We ran HSE06 on the interface of CoSi2(001) on Si(001), sevenfold (remark: an idealized interface; the same calculation in r2SCAN failed its lab check) and found that its electron Schottky barrier height is 0.68 eV and its barrier height for hole injection from the contact is 0.47 eV.
We ran HSE06 with r2SCAN's spin-orbit shift on a WSe2/PtSe2 van der Waals heterostructure and found that its calculated band gap Eg of PtSe2 is 1.741 eV and its calculated band gap Eg of WSe2 is 1.720 eV.
When Fd-3m Bi2Sn2O7(110) on F-43m ScPtSb(110) is calculated with r2SCAN+rVV10, the interface separation energy is 1.41 J/m2, the minimum interfacial distance is 1.89 Å and the interface dipole barrier is -0.08 eV.
We ran r2SCAN+rVV10 on ZnSiAs2(110)/CuGaSe2(110) (remark: not checked against measurements) and found that its hole barrier from ZnSiAs2 into CuGaSe2 is -0.09 eV and its electron barrier from CuGaSe2 into ZnSiAs2 is 0.66 eV.
When Be substituting for Ga or In at the In0.5Ga0.5P/GaAs(001) interface (incorporated dose: 1.56x10^14 at/cm2) is calculated with HSE06, the energy difference ΔE (Ga site in the bulk-like region of GaAs minus main interfacial site) is 0.01 eV, the energy difference ΔE when replacing Ga in the fourth GaAs atomic layer, measured from the main interface site is 0.00 eV, the energy change on moving the impurity from the main interface site to the Ga site in the second atomic layer of GaAs is 0.00 eV and the energy difference ΔE (Ga site in the bulk-like region of In0.5Ga0.5P minus main interfacial site) is 0.26 eV.
We ran dielectric-dependent PBE0 on monolayer WS2 with an amorphous Ta0.8Y0.2O2.3 overlayer (remark: a learned potential made the glass; this method failed its lab check) and found that its calculated Eg of the dielectric is 5.570 eV.
We ran r2SCAN+rVV10 on ZnGeP2(110) deposited on cubic ZnS(110) and found that its interface separation work (W_sep) is 1.55 J/m2, its minimum distance across the interface is 2.29 Å and its interface dipole potential step is 0.16 eV.